At the PBEsol (partly with r2SCAN force constants) + T-matrix and Boltzmann transport level, a vacancy on O's site in rutile GeO2 [P42/mnm] (neutral, 1e20 defects/cm³, averaged over directions) (remark: the same calculation in r2SCAN missed its lab check; a lower structure may have been missed; this charge state may not be the stable one) shows a κph at T = 200 K of 44.7 W/mK, a κph at T = 400 K of 23.4 W/mK and a κph at T = 600 K of 16.1 W/mK.

At the r2SCAN+rVV10 level, an In atom (in CH2In; bonded to C, and to 2 O of the surface) of the adsorbed product of the step O-InMe2* → O-In(CH2)* + CH4 (earlier: InMe3 binds at O-H and loses Me as CH4) on (101) face of alpha-cristobalite SiO2 carrying 4.9 hydroxyls per square nanometre as single silanols (adsorbed at a surface density of 0.61 × 10¹⁴ per cm²) (remark: the product may have lower forms) shows a d(In–C) of 2.03 Å, a shortest adsorbate–surface In–O distance of 2.03 Å, a largest In(adsorbate)–O(surface) bond distance of 2.43 Å and a height above the topmost non-hydrogen atom of the adsorbate-free surface of 0.9 Å.

At the r2SCAN+rVV10 level, the Ag(001)/wz-AlN(0001)/Ag(001) heterostructure under short-circuit conditions (single-domain slab with 8 cation planes, fcc silver strained to fit it, atomically abrupt interfaces, plane 1 at the tail end of the polarization vector) (remark: not checked against measurements; the electrode is strained by up to 7.0%; an electrode reconstructed) shows an out-of-plane polar cation–anion displacement in cation layer 7 of 0.56 Å and an out-of-plane polar cation–anion displacement in cation layer 8 of 0.61 Å.

At the r2SCAN on HSE06 geometries level, the point defect Rh_i in sapphire (Al2O3) (charge +2, spin 1/2, about Ci symmetry, nucleus: Al with 6 O at 1.82 to 1.99 Å, 3.73 Å from the atom with the most spin, mean of 2 alike) (remark: the isotropic part lacks core polarization) shows an isotropic hyperfine parameter a for ²⁷Al of 7.99 MHz and a ²⁷Al dipolar hyperfine coupling b (A∥ = a_iso + 2b) of 1.15 MHz.

At the rev-vdW-DF2 level, HCOOH* → CHOH* + O* on Mo(110) precovered with 2.7 N(CH3)2/nm² (in-plane cell area 1.12 nm²) (remark: the barrier may be too high, as the path starts above the reactants' lowest state) shows an O-C separation at the saddle point for the dissociating bond of 1.79 Å, a magnitude of the imaginary vibrational wavenumber at the saddle point, slab kept rigid of 233 cm-1, a net QTAIM charge on the adsorbate in the transition state of -1.05 e and a ZPE correction to Ea,fwd of -0.04 eV.

According to RPBE//rev-vdW-DF2, the elementary step HCOOH* → HCO* + OH* on the Ru(0001) surface precovered by acetylacetonate (2.5 per nm²) (1.59 nm² cell, acac: acetylacetonate) (remark: the reactant is unbound in this method, so this means little; the top lies below the separated reactants or products) has an activation energy from the adsorbed reactant of -0.07 eV.

At the G0W0@ωB97X-D3(BJ)//ωB97X-D3(BJ) level, gaseous CdCl2 (name: cadmium dichloride) (remark: not checked against measurements) shows a binding energy of occupied level 8, counted from the highest, with levels of like energy grouped of 25.1 eV.

According to r2SCAN on r2SCAN+rVV10 geometries, a surface Ta atom (bonded to 5 N and H; 0.7 Å below the adsorbate-free surface's top heavy atom) beside intact adsorbed Ta(NMe2)5 on structurally distorted (100)-oriented cubic TaN with a bare surface (adsorbed at a surface density of 0.65 × 10¹⁴ per cm²) (remark: the thin slab distorts; the surface is metastable, as it has a lower form; partly dissociated, with a bond stretched by over 18%) has a ground-state Bader charge of Ta of 1.76 e and a Q_Bader of Ta (final state, incl. core-hole charge) of 1.27 e.

According to r2SCAN+rVV10//rev-vdW-DF2, the reaction Ir(C2H4)2(acac)* → Ir(CH3C(O)CC(CH3)O)(C2H4)2* + H* on Ir(111) precovered with 5.6 CO per nm² (1.61 nm² cell, acac: acetylacetonate) (remark: the same calculation in rev-vdW-DF2 missed its lab check on clean surfaces' barriers; the barrier may be too high, as the path starts above the reactants' lowest state; it binds differently on the clean surface) has a change in apparent activation energy relative to the clean surface, both measured from the gas phase of 0.97 eV.

According to TASK on r2SCAN+rVV10 geometries, a ferroelectric o-phase (Pca21) Hf0.5Zr0.5O2 (001) layer between two grounded W (110) contacts (8-cation-layer monodomain film, cation-ordered, sharp interfaces, bcc W electrodes strained to the film lattice, 1/2 excess N per terminal cation at the top interface, P referenced to cubic fluorite and directed toward the top electrode) (remark: not checked against measurements) has a change in electron barrier height at the top interface relative to the stoichiometric interface of -0.08 eV.

At the RPBE on r2SCAN geometries level, an extra Si atom in amorphous Ru50Zr50 (relaxed from the largest voids, mean over sites) (remark: not checked against measurements; a learned potential made the glass; some hops don't start from their lowest state) shows a solution energy at the saddle point of the lowest-barrier hop, relative to bulk Si of -0.13 eV.

At the RPBE on r2SCAN geometries level, vacancy-mediated migration of iridium in NiSi [Pnma] (Ni-substitutional, in a pair with V_Ni, axes chosen so that c > a > b) (remark: not checked against measurements) shows a solute–vacancy binding energy (positive = attractive) of 0.10 eV.